Simulation summary

rev-vdW-DF2 run on transition-state structure for O diffusing into CoSi2(110) (Co/Si termination), 4.9 at./nm² of adsorbed O (4 per simulation cell), path linking the weakest-bound atom's most stable surface and subsurface (to 2.15 Å depth) sites, others as surface spectators finished: Δz of O from the topmost clean-surface atoms (positive outward) = -1.14 angstrom, nearest-neighbor O–Si distance = 1.73 angstrom, nearest-neighbor O–Co distance = 1.88 angstrom, distance between O and its nearest O neighbour in the adsorbed layer = 2.62 angstrom, Bader charge of the oxygen atom = -1.58 e
rev-vdW-DF2 run on adsorbed O atom on TiSi(210) with mixed Si–Ti termination, axes b < c < a, the most weakly bound atom of an adsorbed layer of 5.1 O atoms/nm² (5 per cell), with the others left on the surface, most stable site finished: Δz of O from the topmost clean-surface atoms (positive outward) = 0.80 angstrom, nearest-neighbor O–Si distance = 1.72 angstrom, nearest-neighbor O–Ti distance = 2.00 angstrom, distance between O and its nearest O neighbour in the adsorbed layer = 2.39 angstrom, Bader charge of the oxygen atom = -1.37 e
rev-vdW-DF2 run on O adatom on Pd(111), adsorbate density 10.1 O nm⁻² (6/cell), lowest-energy position of the weakest-bound atom, remaining adsorbates on the surface finished: Δz of O from the topmost clean-surface atoms (positive outward) = 1.19 angstrom, nearest-neighbor O–Pd distance = 2.00 angstrom, distance between O and its nearest O neighbour in the adsorbed layer = 2.76 angstrom, Bader charge of the oxygen atom = -0.59 e